| Compound | System | Functional | Remark | Result |
|---|---|---|---|---|
| amorphous GaZnO_x (Ga/Zn = 5/1) | O atom (of a hydroxyl; neighbours Ga at 1.88 Å (which has 4 O), Ga at 1.91 Å (5 O); H at 0.997 Å; 1.0 Å from the defect) at interstitial H (charge +1; as a hydroxyl; nearest metals Ga at 2.5 Å, Ga at 2.6 Å, Ga at 2.6 Å, Ga at 2.7 Å and Ga at 3.3 Å), 1 eV smearing, energy calibration from the experimental ZnO peak position | LAK with a full core hole on r2SCAN geometries | such values missed their lab check; a learned potential made the glass; includes a lasting rearrangement of the glass | O K-edge absorption threshold (taken at a cross-section of 0.25 Mb) 533.61 eV; normalized first moment of the O K-edge XAS spectrum over 528–548 eV 539.98 eV; position of the 1st of 2 absorption peaks at the O K edge 535.1 eV; O K-edge absorption peak energy (2nd of 2 peaks) 540.2 eV |
| monoclinic hafnium oxide | pair made of a Ti dopant on a Hf site and F at an interstitial site (Ti<sub>Hf</sub>–F<sub>i</sub>), charge -2, spin 1/2, about C1 symmetry, nucleus: Hf with 7 O at 2.02 to 2.27 Å, 3.34 Å from the atom with the most spin | DD-PBE0 on HSE06 geometries | - | integrated spin magnetization in the atom's Voronoi volume 0.001 electrons |